At the MS2 level, HfO₂ (P4₂/nmc) (remark: doubtful: it includes the strain energy of another functional's geometry) shows an energy difference ΔE with respect to the P21/c phase of 50.35 meV atom⁻¹.